Simulation summary

When MgMn2Zn3Se6 (P-62m) is calculated with BLYP (remark: doubtful: it includes the strain energy of another functional's geometry), the energy of mixing from MgMn5Se6 and MgZn5Se6 in the P-62m structure is -0.566 meV/atom.
We ran SevenNet-0 (machine-learned potential) on MgMn$_4$ZnSe$_6$ (No. 38) (remark: doubtful: the cell and its end members may not have kept one structure) and found that its energy of mixing from MgMn5Se6 and MgZn5Se6 in the P-62m structure is -10.79 meV/atom.